Computed values

Formula  Space group  Functional  Result
triclinic C$_{8}$H$_{8}$N$_{2}$Na$_{2}$O$_{14}$U  P-1, no. 2  r2SCAN+U  nitrogen electric field gradient (V$_{zz}$) -8.68 ×10²¹ V/m²; nitrogen electric field gradient (EFG) asymmetry parameter 0.44; magnitude of e²qQ/h at the N site 4.29 MHz; position of the highest-frequency peak in the nitrogen NQR spectrum 3.69 MHz
trigonal cesium silver technetium fluoride CsAgTcF$_{6}$  P-31c, no. 163  r²SCAN  calculated E$_{g}$^dir 2.80 eV
tetragonal Cl1 La1 Nb2 O7 Rb2  P4/mmm, no. 123  r2SCAN + spin-orbit coupling  valence-band spin-splitting energy 0.00 meV; spin-splitting parameter α of the valence band 0.00 eV Å; spin splitting Δ$_{CB}$ 0.00 meV; spin-splitting coefficient α for conduction electrons 0.00 eV Å
orthorhombic CsZnCmS$_{3}$  Cmcm, no. 63  r2SCAN+rVV10  heat of formation -1.71 eV per atom
tetragonal NiAl$_{5}$ intermetallic  I4/mcm, no. 140  r²SCAN  reflectivity at 450 nm 71 %; reflectivity at 550 nm 69 %; reflectivity at 633 nm 67 %; reflectivity at 650 nm 67 %
orthorhombic neodymium chromium boride NdCr$_{2}$B$_{6}$  Immm, no. 71  r²SCAN  number of electrons in occupied 5d states per Nd atom 2.1; barycentre of the filled part of the Nd 5d band referenced to the Fermi energy -3.74 eV; number of electrons in occupied 3d states per Cr atom 5.0; barycentre of the filled part of the Cr 3d band referenced to the Fermi energy -2.87 eV; number of electrons in occupied 2p states per B atom 2.5; barycentre of the filled part of the B 2p band referenced to the Fermi energy -4.95 eV
Y2Au4CdIn  P4/mmm  r²SCAN  number of electrons in occupied 5s states per In atom 1.3; barycentre of the filled part of the In 5s band referenced to the Fermi energy -5.90 eV; number of electrons in occupied 5p states per In atom 2.5; barycentre of the filled part of the In 5p band referenced to the Fermi energy -3.14 eV
trigonal hafnium carbide Hf$_{2}$C  P-3m1, no. 164  r²SCAN  bare intraband plasma frequency ħω_p 3.99 eV; smallest principal Drude plasma energy ħω_p 2.89 eV; lowest plasmon excitation energy 17.59 eV; opaque-surface solar absorptance α$_{sol}$ 53 %; luminous transmittance T$_{lum}$ for a 10 nm thin film 46 %; hyperbolic bandwidth 0.00 eV
monoclinic ordered MgHf$_{0.5}$Ti$_{0.5}$N$_{2}$  P2/m, no. 10  r²SCAN  C44 120 GPa; C55 121 GPa; C66 191 GPa; C15 26.3 GPa; C25 -27.2 GPa; C35 -0.4 GPa
tetragonal Ti$_{2}$TaZn$_{3}$ intermetallic  P4/mmm, no. 123  r²SCAN  magnitude of e²qQ/h at the Ta site 1578 MHz; position of the highest-frequency peak in the tantalum NQR spectrum 338 MHz
Rb3NaPu2O9  P-3m1  r2SCAN+U  volume 16.0 Å³/atom
monoclinic lead cadmium cobalt fluoride PbCd$_{2}$CoF$_{8}$  P2/m, no. 10  r2SCAN+U  heat of formation -2.44 eV per atom